DFT results

With rev-vdW-DF2//r²SCAN+rVV10, we obtain for the reaction Ta(NtBu)(NMe2)3 → C10H26N4Ta* + H* (by C-H scission; Ta(NtBu)(NMe2)3 = (tert-butylimido)tris(dimethylamido)tantalum) at a full inhibitor layer of butanethiol (bound by BuSH → C4H9S* + ½ H2; 5.9 per nm²), less one molecule per cell, on bare Mo(110) (1.54 nm² cell) (remark: not checked against measurements; from a constrained structure, not a true saddle) an E_TS relative to the separated reactants of 3.18 eV and an increase in TS energy caused by the inhibitor, relative to the uninhibited surface, each at its best site of 6.16 eV.
With transition-state theory on rev-vdW-DF2//r²SCAN+rVV10, we obtain for H2 adsorbed on amorphous HfO2 with 6.7 OH per nm², carrying the product of Mo(CO)6 → Mo(CO)5* + CO (1.19 nm² cell, gas at 10 Pa) (remark: not checked against measurements; one patch of a glass that a learned potential made) a log10 of the equilibrium fractional coverage by the intact molecule at 250 °C, ignoring reactions of -8.0.
Calculations on the reaction MoO2Cl2 → MoO2Cl* + Cl* at a full inhibitor layer of butylphosphonic acid (bound by BuPO3H2 → PC4H10O3* + ½ H2; 4.8 per nm²), less one molecule per cell, on bare (111) face of platinum (supercell area 1.67 nm², p_gas = 10 Pa) with transition-state theory on rev-vdW-DF2//r²SCAN+rVV10 (remark: not checked against measurements; an unconfirmed saddle; the reference layer relaxed to a lower form; with estimated vibrations) yield an Arrhenius activation energy for reaction from the adsorbed state (400 °C) of 0.81 eV, a log k (base 10, k in s⁻¹) for the surface reaction from the adsorbed state at 400 °C of 7.2, a decadic logarithm of the reverse reaction rate constant, k in s⁻¹, at 400 °C of 10.1 and a log10 of the forward turnover frequency in s⁻¹ at 400 °C, neglecting the reverse reaction of 3.9.
Calculations on the reaction Ru(tmm)(CO)3 → Ru(tmm)(CO)2* + CO (Ru(tmm)(CO)3 = tricarbonyl(trimethylenemethane)ruthenium) at a full inhibitor layer of 1,3-diisopropylimidazol-2-ylidene (bound by IiPr + H* → C9H17N2*; 0.7 per nm²) on amorphous SiO2 with 4.1 OH per nm² (1.45 nm² cell, gas at 10 Pa) with transition-state theory on rev-vdW-DF2//r²SCAN+rVV10 (remark: not checked against measurements; an unconfirmed saddle; one patch of a glass that a learned potential made; the slab has a lower form; with estimated vibrations) yield a log k (base 10, k in s⁻¹) for the surface reaction from the adsorbed state at 250 °C of -4.2.
Calculations on the reaction O-H* + Ru(cymene)(chd) → O-Ru(cymene)(chd·H)* (Ru(cymene)(chd) = (1,3-cyclohexadiene)(p-cymene)ruthenium) on hydroxylated monoclinic ZrO2(-111), with 4.5 bridging OH per nm² (1.33 nm² cell) with ωB97M-V//r²SCAN+rVV10 (remark: r2SCAN+rVV10 missed its lab check on barriers; a lower path may exist; the saddle may be that of another motion) yield a surface reaction barrier starting from the adsorbed state of 1.20 eV and an E_TS relative to the separated reactants of -0.15 eV.
Calculations on the reaction HfCl4 → HfCl3* + Cl* at a full inhibitor layer of acetylacetone (enol) (bound by Hacac → C5H7O2* + ½ H2; 3.4 per nm²) on bare TiN(100) (1.78 nm² cell, gas at 10 Pa) with transition-state theory on optB88-vdW//r²SCAN+rVV10 (remark: not checked against measurements; from a constrained structure, not a true saddle; the top may be a constrained point on the way into the layer; with estimated vibrations) yield an Arrhenius activation energy for reaction from the adsorbed state (250 °C) of 0.89 eV, a log k (base 10, k in s⁻¹) for the surface reaction from the adsorbed state at 250 °C of 3.0, a decadic logarithm of the reverse reaction rate constant, k in s⁻¹, at 250 °C of 9.4 and a log10 of the forward turnover frequency in s⁻¹ at 250 °C, neglecting the reverse reaction of -5.6.
With RPBE//r²SCAN+rVV10, we obtain for the reaction Cu(hfac)2 → C10HCuF12O4* + H* (by C-H scission; Cu(hfac)2 = bis(hexafluoroacetylacetonato)copper) on bare (0001) face of ruthenium (supercell area of 1.57 nm²) (remark: r2SCAN+rVV10 missed its lab check on barriers) an E_TS relative to the separated reactants of 1.24 eV.
Calculations on the reaction CCTBA → Co2(CO)5(C6H10)* + CO* (CCTBA = dicobalt hexacarbonyl tert-butylacetylene) at a full inhibitor layer of aniline (bound by aniline → C6H6N* + ½ H2; 5.4 per nm²) on bare (111) face of copper (supercell area 1.48 nm², p_gas = 10 Pa) with transition-state theory on rev-vdW-DF2//r²SCAN+rVV10 (remark: not checked against measurements; a product has no bond to the surface, and might desorb; a structure isn't fully relaxed; a surface atom is drawn up, over an unknown barrier; from a constrained structure, not a true saddle; its electronic state is in doubt; with estimated vibrations) yield a decadic logarithm of the reverse reaction rate constant, k in s⁻¹, at 250 °C of 11.2.
Calculations on the reaction Hf(NO3)4 → HfN4O12* (with its ring open) at a full inhibitor layer of acetic acid (bound by AcOH → C2H3O2* + ½ H2; 7.4 per nm²) on bare (110) face of tungsten (supercell area 1.48 nm², p_gas = 10 Pa) with transition-state theory on rev-vdW-DF2//r²SCAN+rVV10 (remark: not checked against measurements; from a constrained structure, not a true saddle; its electronic state is in doubt; other bonds change too; the inhibitors move aside, over an unknown barrier; the top may be a constrained point on the way into the layer; with estimated vibrations) yield a decadic logarithm of the reverse reaction rate constant, k in s⁻¹, at 250 °C of -17.2 and a log10 of the probability of reaction per gas-surface collision at 250 °C of -16.2.
With transition-state theory on ωB97M-V//r²SCAN+rVV10, we obtain for the reaction O-[C6H12BO2]* + MoO2Cl2 → O-MoO2Cl* + [C6H12BO2]Cl at a full inhibitor layer of pinacolborane (bound by HBpin + H* → BC6H12O2* + H2; 2.7 per nm²) on amorphous Al2O3 with 7.2 OH per nm² (1.11 nm² cell, gas at 10 Pa) (remark: not checked against measurements; an unconfirmed saddle; one patch of a glass that a learned potential made; the slab has a lower form; with estimated vibrations) a log10(r_net / s⁻¹) per site at 250 °C, competing reactions neglected of -3.2, a log10(r_net / s⁻¹) per site at 400 °C, competing reactions neglected of -2.7 and a log10(r_net / s⁻¹) per site at 550 °C, competing reactions neglected of -2.3.
Calculations on the reaction [C4H9S]* + MoCl5 → Cl* + [C4H9S]MoCl4 at a full inhibitor layer of butanethiol (bound by BuSH + NH2* → C4H9S* + NH3; 3.4 per nm²), less one molecule per cell, on NH₂/H-terminated Si(100)-(2×1) (one of each per dimer, all NH₂ on the same side of the dimer row) (supercell area 1.18 nm², p_gas = 10 Pa) with transition-state theory on rev-vdW-DF2//r²SCAN+rVV10 (remark: not checked against measurements; an unconfirmed saddle; with estimated vibrations) yield a log10(r_net / s⁻¹) per site at 250 °C, competing reactions neglected of -0.3, a log10(r_net / s⁻¹) per site at 400 °C, competing reactions neglected of -0.4 and a log10(r_net / s⁻¹) per site at 550 °C, competing reactions neglected of -0.4.
With transition-state theory on optB88-vdW//r²SCAN+rVV10, we obtain for tetrakis(dimethylamido)hafnium adsorbed on a full inhibitor layer of phenol (bound by phenol → C6H5O* + H*; 1.7 per nm²) on amorphous Si₃N₄ with 4.3×10¹⁴ cm⁻² NH₂ and 4.3×10¹⁴ cm⁻² NH (supercell area of 1.16 nm²) (remark: not checked against measurements; one patch of a glass that a learned potential made; the slab has a lower form; with estimated vibrations) an activation energy of non-dissociative desorption at 250 °C (Arrhenius) of 1.30 eV, a log10 of the molecular desorption rate constant in s⁻¹ at 150 °C of 3.6, a log10 of the molecular desorption rate constant in s⁻¹ at 250 °C of 6.6 and a log10 of the molecular desorption rate constant in s⁻¹ at 350 °C of 8.6.
With r²SCAN+rVV10, we obtain for the reaction Ru(tmm)(CO)3 → C7H5O3Ru* + H* (by C-H scission; Ru(tmm)(CO)3 = tricarbonyl(trimethylenemethane)ruthenium) on bare (110) face of tantalum (supercell area of 1.23 nm²) (remark: this method missed its lab check on barriers) an E_TS relative to the separated reactants of -7.72 eV.
With ωB97M-V//r²SCAN+rVV10, we obtain for the reaction MoO2Cl2 → MoO2Cl* + Cl* on hydroxylated hexagonal La2O3(0001), with 10.0 OH per nm² (1.20 nm² cell) (remark: r2SCAN+rVV10 missed its lab check on barriers; a higher saddle may lie on the way; an unconfirmed saddle; other bonds change too; the slab has a lower form; the surface has many forms, and lower ones may exist) an E_TS relative to the separated reactants of -2.97 eV.
Calculations on the reaction RuO4 → RuO3(H)* + O(H)* (in which its Ru-O bond parts, with what it took from the surface in brackets) on H-terminated 4H-SiC(0001) (one H per surface Si atom) (supercell area 0.98 nm², p_gas = 10 Pa) with transition-state theory on HSE06-D3(BJ)//r²SCAN+rVV10 (remark: r2SCAN+rVV10 missed its lab check on sticking probabilities; on the hexagonally stacked one of this polytype's two terraces) yield a log k (base 10, k in s⁻¹) for the surface reaction from the adsorbed state at 250 °C of 8.2.
With transition-state theory on ωB97M-V//r²SCAN+rVV10, we obtain for HfCl4 adsorbed on a full inhibitor layer of ethanol (bound by EtOH + OH* → C2H5O* + H2O; 3.4 per nm²) on amorphous MoO3 with 4.1 OH per nm² (a model of molybdenum's native oxide) (1.46 nm² cell, gas at 10 Pa) (remark: not checked against measurements; its electronic state is in doubt; one patch of a glass that a learned potential made; with estimated vibrations) a log10 of the equilibrium fractional coverage by the intact molecule at 250 °C, ignoring reactions of -0.1.